Computed values

reconstructed NH<sub>2</sub>- and NH-terminated amorphous Si<sub>3</sub>N<sub>4</sub> surface with 5.2 HF/nm² added, recoil ejection of NH3 from the surface, NH<sub>3</sub> given 0.5899 eV along the outward surface normal as one unit, without covalent bonds to the substrate, N 2.21 Å beneath the top atom, 1.16 nm² cell, T = 0 K, one MD run by r2SCAN molecular dynamics (remark: may be off, as the trajectory didn't conserve energy well; a learned potential made the glass) -> instantaneous restoring force experienced by the NH<sub>3</sub> moiety at time 20.8 fs 0.17 eV/Å, instantaneous restoring force experienced by the NH<sub>3</sub> moiety at time 41.8 fs 0.21 eV/Å, instantaneous restoring force experienced by the NH<sub>3</sub> moiety at time 65.8 fs 0.12 eV/Å, instantaneous restoring force experienced by the NH<sub>3</sub> moiety at time 91.3 fs 0.08 eV/Å, instantaneous restoring force experienced by the NH<sub>3</sub> moiety at time 119.8 fs 0.03 eV/Å, instantaneous restoring force experienced by the NH<sub>3</sub> moiety at time 149.8 fs 0.05 eV/Å